DFT results

When an O atom (neighbours Ga at 1.83 Å (which has 4 O), Ga at 1.87 Å (4 O), Ga at 1.90 Å (4 O); 2.7 Å from the defect) at interstitial H (charge 0; as a hydroxyl; nearest metals Ga at 2.1 Å, Ga at 2.5 Å, Ga at 2.6 Å, Ga at 3.0 Å and Ga at 3.0 Å) in amorphous Ga2O3 (a-Ga2O3) is calculated with HSE06 on r2SCAN geometries (remark: a learned potential made the glass; it may ionize in a larger cell; this form is never the stable one in HSE06), the s-projected atomic spin population (PAW sphere) is 0.012 electrons and the atomic p spin population (PAW sphere) is 0.046 electrons. When an O atom (neighbours Ga at 1.79 Å (which has 3 O), Zn at 1.93 Å (5 O), Zn at 2.06 Å (6 O); 2.81 Å from the defect) at an O vacancy (charge +1; the missing O was bonded to 1 In, 1 Ga and 2 Zn; nearest metals Ga at 1.9 Å, Zn at 2.2 Å, Zn at 2.3 Å, In at 2.4 Å and Zn at 3.3 Å) in amorphous InGaZnO4 (a-InGaZnO4) is calculated with LAK on r2SCAN geometries (remark: a learned potential made the glass; it may ionize in a larger cell; this form is never the stable one in HSE06), the s-projected atomic spin population (PAW sphere) is 0.005 electrons and the atomic p spin population (PAW sphere) is 0.046 electrons. When a Zn atom (neighbours O at 1.96, 2.00 and 2.07 Å; nearest metal Zn at 2.71 Å; 1.64 Å from the defect) with the most spin in its sphere at an O vacancy (charge +1; the missing O was bonded to 1 In and 2 Zn; nearest metals Zn at 1.6 Å, Zn at 1.7 Å, Zn at 2.7 Å, In at 3.0 Å and In at 3.1 Å) in amorphous phase of In-Ga-Zn-O with 1:1:4 cation stoichiometry is calculated with LAK on r2SCAN geometries (remark: a learned potential made the glass; it may ionize in a larger cell; this form is never the stable one in HSE06), the s-projected atomic spin population (PAW sphere) is 0.080 electrons, the atomic p spin population (PAW sphere) is 0.062 electrons and the d spin density integrated over the atom's PAW sphere is -0.001 electrons. When an In atom (neighbours O at 2.09, 2.12, 2.19, 2.24 and 2.33 Å; H at 2.07 Å; nearest metal Zn at 3.05 Å; 2.07 Å from the defect) at interstitial H (charge 0; as H on metal; nearest metals Zn at 1.7 Å, In at 2.1 Å, Zn at 2.6 Å, In at 2.8 Å and In at 3.0 Å) in amorphous phase of In-Ga-Zn-O with 2:1:1 cation stoichiometry is calculated with LAK on r2SCAN geometries (remark: a learned potential made the glass; the structure isn't a minimum in HSE06; this form is never the stable one in HSE06), the s-projected atomic spin population (PAW sphere) is -0.004 electrons, the atomic p spin population (PAW sphere) is 0.002 electrons and the d spin density integrated over the atom's PAW sphere is 0.008 electrons. When a Zn atom (neighbours O at 1.94, 1.96 and 2.10 Å; nearest metal In at 2.94 Å; 4.8 Å from the defect) with the most spin in its sphere at an O vacancy holding one H (charge 0; as H on metal; the missing O was bonded to 1 In and 2 Zn; nearest metals Zn at 1.8 Å, In at 2.2 Å, Zn at 2.5 Å, Zn at 2.8 Å and Zn at 3.0 Å) in amorphous phase of In-Ga-Zn-O with 1:3:6 cation stoichiometry is calculated with r2SCAN (remark: a learned potential made the glass; it may ionize in a larger cell; this form is never the stable one in HSE06), the s-projected atomic spin population (PAW sphere) is 0.070 electrons, the atomic p spin population (PAW sphere) is 0.051 electrons and the d spin density integrated over the atom's PAW sphere is -0.002 electrons. We ran LAK on r2SCAN geometries on a Zn atom (neighbours O at 1.94 and 2.05 Å; H at 1.63 Å; nearest metal Ga at 2.54 Å; 1.63 Å from the defect) at an O vacancy holding one H (charge 0; as H on metal; the missing O was bonded to 1 Ga and 3 Zn; nearest metals Zn at 1.7 Å, Zn at 2.0 Å, Ga at 2.2 Å, Zn at 2.7 Å and Ga at 3.3 Å) in non-crystalline Ga-Zn oxide of metal composition Ga:Zn = 1:1 (remark: a learned potential made the glass; this form is never the stable one in HSE06) and found that its s-projected atomic spin population (PAW sphere) is 0.036 electrons, its atomic p spin population (PAW sphere) is 0.065 electrons and its d spin density integrated over the atom's PAW sphere is 0.011 electrons. We ran HSE06 on r2SCAN geometries on an O atom (neighbours In at 2.08 Å (which has 5 O), In at 2.16 Å (5 O), In at 2.17 Å (7 O), In at 2.38 Å (7 O); 2.75 Å from the defect) at an O vacancy (charge +1; the missing O was bonded to 4 In; nearest metals In at 1.9 Å, In at 2.1 Å, In at 2.3 Å, In at 2.5 Å and Ga at 3.4 Å) in non-crystalline In-Ga oxide of metal composition In:Ga = 2:1 (remark: a learned potential made the glass; it may ionize in a larger cell; this form is never the stable one in HSE06) and found that its s-projected atomic spin population (PAW sphere) is 0.004 electrons and its atomic p spin population (PAW sphere) is 0.032 electrons. We ran LAK on r2SCAN geometries on an In atom (neighbours O at 2.11, 2.13, 2.15, 2.21, 2.22 and 2.37 Å; nearest metal Ga at 3.05 Å; 4.21 Å from the defect) at interstitial H (charge 0; as H on metal; nearest metals Zn at 1.7 Å, Ga at 2.5 Å, In at 2.8 Å, Ga at 2.9 Å and In at 2.9 Å) in amorphous In-Ga-Zn oxide (In:Ga:Zn = 3:2:1) (remark: a learned potential made the glass; this form is never the stable one in HSE06) and found that its s-projected atomic spin population (PAW sphere) is -0.002 electrons, its atomic p spin population (PAW sphere) is -0.001 electrons and its d spin density integrated over the atom's PAW sphere is 0.001 electrons. When an In atom (neighbours O at 2.09, 2.17, 2.17, 2.19 and 2.26 Å; nearest metal Ga at 3.04 Å; 2.43 Å from the defect) at an O vacancy (charge +1; the missing O was bonded to 2 In and 1 Ga; nearest metals Ga at 1.9 Å, In at 2.1 Å, In at 2.4 Å, Ga at 3.0 Å and Ga at 3.4 Å) in non-crystalline In-Ga oxide of metal composition In:Ga = 1:2 is calculated with HSE06 on r2SCAN geometries (remark: a learned potential made the glass; this form is never the stable one in HSE06), the s-projected atomic spin population (PAW sphere) is 0.002 electrons, the atomic p spin population (PAW sphere) is 0.000 electrons and the d spin density integrated over the atom's PAW sphere is 0.000 electrons. We ran r2SCAN on a Zn atom (neighbours O at 1.97, 1.98, 1.99, 2.20 and 2.33 Å; nearest metal Ga at 2.90 Å; 4.15 Å from the defect) at an O vacancy holding one H (charge 0; as H on metal; the missing O was bonded to 2 Ga and 1 Zn; nearest metals Ga at 1.7 Å, Ga at 1.8 Å, Zn at 2.4 Å, Ga at 2.9 Å and Ga at 3.1 Å) in non-crystalline Ga-Zn oxide of metal composition Ga:Zn = 5:1 (remark: a learned potential made the glass; this form is never the stable one in HSE06) and found that its s-projected atomic spin population (PAW sphere) is 0.002 electrons, its atomic p spin population (PAW sphere) is 0.002 electrons and its d spin density integrated over the atom's PAW sphere is 0.002 electrons. We ran LAK on r2SCAN geometries on a Ga atom (neighbours O at 1.83, 1.84 and 1.88 Å; nearest metal In at 3.14 Å; 1.79 Å from the defect) with the most spin in its sphere at an O vacancy (charge +1; the missing O was bonded to 2 In and 1 Ga; nearest metals Ga at 1.8 Å, In at 2.1 Å, In at 2.7 Å, In at 2.9 Å and In at 3.7 Å) in non-crystalline In-Ga oxide of metal composition In:Ga = 3:1 (remark: a learned potential made the glass; this form is never the stable one in HSE06) and found that its s-projected atomic spin population (PAW sphere) is 0.095 electrons, its atomic p spin population (PAW sphere) is 0.102 electrons and its d spin density integrated over the atom's PAW sphere is 0.005 electrons. When an O atom (neighbours Ga at 1.83 Å (which has 4 O), Ga at 1.90 Å (5 O), Ga at 1.94 Å (5 O); H at 2.26 Å; 2.26 Å from the defect) at interstitial H (charge 0; as H on metal; nearest metals Ga at 2.1 Å, Ga at 2.1 Å, Ga at 2.6 Å, Ga at 3.0 Å and Ga at 3.1 Å) in amorphous In-Ga oxide (In:Ga = 1:5) is calculated with LAK on r2SCAN geometries (remark: a learned potential made the glass; this form is never the stable one in HSE06), the s-projected atomic spin population (PAW sphere) is 0.004 electrons and the atomic p spin population (PAW sphere) is 0.073 electrons. When an O atom (neighbours Ga at 1.84 Å (which has 4 O), In at 2.05 Å (3 O), In at 2.19 Å (5 O); 1.9 Å from the defect) at an O vacancy holding one H (charge 0; as H on metal; the missing O was bonded to 3 In and 1 Ga; nearest metals In at 1.6 Å, Ga at 2.2 Å, In at 2.3 Å, In at 3.3 Å and Ga at 3.6 Å) in non-crystalline In-Ga oxide of metal composition In:Ga = 1:1 is calculated with r2SCAN (remark: a learned potential made the glass; this form is never the stable one in HSE06), the s-projected atomic spin population (PAW sphere) is 0.004 electrons and the atomic p spin population (PAW sphere) is 0.073 electrons. When an In atom (neighbours O at 2.13, 2.14, 2.30, 2.33 and 2.35 Å; nearest metal Zn at 2.92 Å; 2.11 Å from the defect) with the most spin in its sphere at an O vacancy (charge +1; the missing O was bonded to 2 In and 2 Zn; nearest metals Zn at 2.0 Å, In at 2.1 Å, In at 2.3 Å, Zn at 2.4 Å and In at 3.2 Å) in amorphous In-Ga-Zn oxide (In:Ga:Zn = 1:1:2) is calculated with LAK on r2SCAN geometries (remark: a learned potential made the glass; this form is never the stable one in HSE06), the s-projected atomic spin population (PAW sphere) is 0.081 electrons, the atomic p spin population (PAW sphere) is 0.053 electrons and the d spin density integrated over the atom's PAW sphere is 0.002 electrons. We ran LAK on r2SCAN geometries on an O atom (neighbours Zn at 1.96 Å (which has 4 O), Zn at 2.02 Å (4 O), Zn at 2.02 Å (5 O), In at 2.16 Å (5 O); 2.48 Å from the defect) at interstitial H (charge 0; as H on metal; nearest metals Zn at 1.7 Å, In at 2.1 Å, In at 2.5 Å, Zn at 2.9 Å and Zn at 3.0 Å) in non-crystalline In-Zn oxide of metal composition In:Zn = 1:2 (remark: a learned potential made the glass; the structure isn't a minimum in HSE06; this form is never the stable one in HSE06) and found that its s-projected atomic spin population (PAW sphere) is 0.004 electrons and its atomic p spin population (PAW sphere) is 0.128 electrons. We ran r2SCAN on an O atom (neighbours Ga at 1.82 Å (which has 4 O), Ga at 1.85 Å (3 O), Zn at 1.89 Å (4 O); 2.93 Å from the defect) at an O vacancy (charge +1; the missing O was bonded to 1 In and 2 Ga; nearest metals Ga at 1.7 Å, Ga at 2.2 Å, In at 2.5 Å, Ga at 3.1 Å and Ga at 3.4 Å) in amorphous phase of In-Ga-Zn-O with 1:4:1 cation stoichiometry (remark: a learned potential made the glass; this form is never the stable one in HSE06) and found that its s-projected atomic spin population (PAW sphere) is 0.006 electrons and its atomic p spin population (PAW sphere) is 0.061 electrons.